Crystal	Symmetry	Case	Theory	Remark	Result
Ni3Sn-type La3Al	-	-	PBEsol	-	N(E) within ~0.2 eV of E_F 1.218 states/eV per atom
VWN2	P4/mmm	-	WC	-	N(E) within ~0.2 eV of E_F 0.719 states/eV per atom; mean magnitude of the group velocity on the Fermi surface 4.185 10⁵ m/s; spin polarisation near the Fermi level 22.20 %; largest single-site spin moment (m_max) 0.959 μB
tetragonal RhHgPb4	I422	+0.75% uniaxial strain along [100]	SCAN	-	N(E) within ~0.2 eV of E_F 0.554 states/eV per atom
WC-type NbN	-	-	TPSS	-	N(E) within ~0.2 eV of E_F 0.101 states/eV per atom
monoclinic Co4HfZrSi4	C2/m	-0.8% biaxial strain in the (001) plane	PBE	-	N(E) within ~0.2 eV of E_F 0.554 states/eV per atom; energy relative to the unstrained structure 1.949 meV/atom; average in-plane stress (tensile positive) -2.905 GPa
tetragonal La2TiScO6	P4/mmm	-	LDA	-	N(E) within ~0.2 eV of E_F 0.381 states/eV per atom
tetragonal Ba2TiTaO6	P4/mmm	-2.25% biaxial strain in the (001) plane, other dimensions held	r²SCAN	-	N(E) within ~0.2 eV of E_F 0.219 states/eV per atom
CrW3C2N2	Fmm2	-2.4% biaxial strain in the (001) plane	PBEsol	-	N(E) within ~0.2 eV of E_F 0.361 states/eV per atom; average in-plane stress (tensile positive) -24.14 GPa
monoclinic ordered NiSi0.75Ge0.25	Pm	+3% uniaxial strain along [100]	LAK	doubtful: the k-mesh, or the interpolation on it, may be too coarse	N(E) within ~0.2 eV of E_F 0.278 states/eV per atom
tetragonal Bi2S2Te	I4/mmm	at 2 GPa	PBEsol	doubtful	N(E) within ~0.2 eV of E_F 0.103 states/eV per atom
orthorhombic ordered Zr0.5Ti0.5Si	Pmmm	at 4 GPa	r²SCAN	-	N(E) within ~0.2 eV of E_F 0.442 states/eV per atom; mean magnitude of the group velocity on the Fermi surface 5.362 10⁵ m/s
MoReS3Se	-	atomically thin sheet, -0.75% uniaxial strain along a shortest lattice vector	PBEsol	-	N(E) within ~0.2 eV of E_F 0.445 states/eV per atom; energy relative to the unstrained structure 0.587 meV/atom; uniaxial stress as force per unit width (positive for tension) -0.869 N/m